Simulation summary

K3LiU2S6 [C2/m] was studied in r2SCAN+rVV10, where its sizes of spin moments (with spin-orbit coupling, U) equals 1.79 μB and its net spin moment (with spin-orbit coupling) equals 3.76 μB per formula unit.
Co5(P2O7)4 [P-1] was studied in HSE06, where its sizes of the largest moments within atomic spheres (Co) equals 3.08 μB and its sizes of the largest moments within atomic spheres (O) equals 0.52 μB.
Within r²SCAN, Ag2F5Zn [Cmcm] is found to have a Curie Weiss temperature of 122 K.
Within r2SCAN+rVV10, C6H10GdN3O11P2 [C2/c] is found to have a nearest neighbours (O–H) of 0.98 Å, a nearest neighbours (C–H) of 1.09 Å, a nearest neighbours (O–N) of 1.23 Å, a nearest neighbours (C–O) of 1.24 Å, a nearest neighbours (C–N) of 1.33 Å and a nearest neighbours (P–O) of 1.50 Å.
Within r2SCAN+rVV10, Cl9PSe [Ima2] is found to have a mean Bader basin volume (P) of 5.9 Å³, a mean Bader basin volume (Se) of 14.1 Å³ and a mean Bader basin volume (Cl) of 29.3 Å³.
F2Mn3O4 [P-1] was studied in r2SCAN+U, where its calculated least direct gap equals 1.02 eV.
Within r²SCAN, Ca2NiRhSb2 [Ibam] is found to have a field gradient Vzz (Ca) of -0.87 ×10²¹ V/m², a field gradient's asymmetry (Ca) of 0.07, a quadrupole coupling size (Ca) of 0.857 MHz, a highest NQR line (Ca) of 0.184 MHz, a field gradient Vzz (Ni) of 3.53 ×10²¹ V/m² and a field gradient's asymmetry (Ni) of 0.57.
Within r2SCAN+rVV10 shifted to the HSE06 gap, C5H12MgN2O9 [P-1] is found to have a refractive index at 589 nm (perpendicular to the bc plane) of 1.46, a refractive index at 589 nm (at 27° from c) of 1.72 and a refractive index at 589 nm (at 37° from b) of 1.86.
Within r²SCAN, KO5Sr2Ta [Immm] is found to have a bulk over shear modulus of 2.07, a longitudinal sound speed of 5.61 km/s, a transverse sound speed of 3.04 km/s, a mean sound speed of 3.39 km/s, a Debye temperature of 402 K and a minimum lattice thermal conductivity of 1.0 W/(m K).
Within r²SCAN, Ba2PtSn3 [Pmm2] is found to have an interband ε2 (0.5 eV) of 29, an interband ε2 (0.75 eV) of 21, an interband ε2 (1 eV) of 19, an interband ε2 (1.25 eV) of 19, an interband ε2 (1.5 eV) of 21 and an interband ε2 (2 eV) of 13.
Sc3C2Sb [P63/mmc] was studied in r²SCAN, where its site moments (C) equals 0.05 μB.
La2Ru3Si5 [Ibam] was studied in r²SCAN, where its plasma frequency equals 1.63 eV, its rms Fermi velocity equals 2.74 ×10⁵ m/s, its resistivity times mean free path equals 56.1 ×10⁻¹⁶ Ω m², its lowest plasma frequency equals 1.39 eV, its highest plasma frequency equals 2.01 eV and its resistivity times mean free path along best axis equals 43.3 ×10⁻¹⁶ Ω m².